DFT results

| Formula | Space group | Theory | r.m.s. amplitude of thermal vibration of Rh along the c-axis at T = 298 K [Å] | Root-mean-square displacement of rhodium perpendicular to the c axis at 298 K [Å] | r.m.s. amplitude of thermal vibration of Co along the c-axis at T = 298 K [Å] | Root-mean-square displacement of cobalt perpendicular to the c axis at 298 K [Å] | r.m.s. amplitude of thermal vibration of Sn along the c-axis at T = 298 K [Å] | Root-mean-square displacement of tin perpendicular to the c axis at 298 K [Å] |
|---|---|---|---|---|---|---|---|---|
| Rh2CoSn | #139 | r2SCAN | 0.079 | 0.069 | 0.076 | 0.074 | 0.070 | 0.070 |